With r²SCAN, we obtain for YZrNi10 in Pmmm a field gradient Vzz (Y) of 7.03 ×10²¹ V/m², a field gradient's asymmetry (Y) of 0.02, a field gradient Vzz (Zr) of 9.54 ×10²¹ V/m², a field gradient's asymmetry (Zr) of 0.06, a quadrupole coupling size (Zr) of 40.6 MHz and a highest NQR line (Zr) of 12.2 MHz.
With r2SCAN+rVV10, we obtain for Cd1 Ce2 Cs2 S6 in C2/m a field gradient Vzz (Cs) of -13.6 ×10²¹ V/m², a field gradient's asymmetry (Cs) of 0.11, a quadrupole coupling size (Cs) of 1.13 MHz, a highest NQR line (Cs) of 0.241 MHz, a field gradient Vzz (Ce) of 6.31 ×10²¹ V/m² and a field gradient's asymmetry (Ce) of 0.12.
With r2SCAN+rVV10, we obtain for Au2 Cs1 P2 Rb3 in Pm a field gradient Vzz (Cs) of -8.00 ×10²¹ V/m², a field gradient's asymmetry (Cs) of 0.66, a quadrupole coupling size (Cs) of 0.663 MHz and a highest NQR line (Cs) of 0.136 MHz.
Calculations on Al2 Bi1 O8 Sb1 in Cmmm with r²SCAN yield a field gradient Vzz (Bi) of -28.9 ×10²¹ V/m², a field gradient's asymmetry (Bi) of 0.91, a quadrupole coupling size (Bi) of 295 MHz, a highest NQR line (Bi) of 45.7 MHz, a field gradient Vzz (Al) of 1.15 ×10²¹ V/m² and a field gradient's asymmetry (Al) of 0.64.
Calculations on Ga1 Sb1 Zr1 in Fdd2 with r²SCAN yield a field gradient Vzz (Zr) of -2.56 ×10²¹ V/m², a field gradient's asymmetry (Zr) of 0.08, a quadrupole coupling size (Zr) of 10.9 MHz, a highest NQR line (Zr) of 3.27 MHz, a field gradient Vzz (Ga) of -7.20 ×10²¹ V/m² and a field gradient's asymmetry (Ga) of 0.69.
Calculations on F8 K1 Pb1 Rb2 in P2/m with r²SCAN yield a field gradient Vzz (Rb) of -5.58 ×10²¹ V/m², a field gradient's asymmetry (Rb) of 0.05, a quadrupole coupling size (Rb) of 18.0 MHz, a highest NQR line (Rb) of 9.00 MHz, a field gradient Vzz (K) of 3.08 ×10²¹ V/m² and a field gradient's asymmetry (K) of 0.96.
With r2SCAN+rVV10, we obtain for RbKNa2Br4 in P2/m a field gradient Vzz (Rb) of -2.57 ×10²¹ V/m², a field gradient's asymmetry (Rb) of 0.29, a quadrupole coupling size (Rb) of 8.30 MHz, a highest NQR line (Rb) of 4.21 MHz, a field gradient Vzz (K) of -1.03 ×10²¹ V/m² and a field gradient's asymmetry (K) of 0.23.
With r²SCAN, we obtain for Bi1 Cl1 O3 Se1 in Pnma a field gradient Vzz (Cl) of -5.48 ×10²¹ V/m², a field gradient's asymmetry (Cl) of 0.74, a quadrupole coupling size (Cl) of 10.8 MHz and a highest NQR line (Cl) of 5.89 MHz.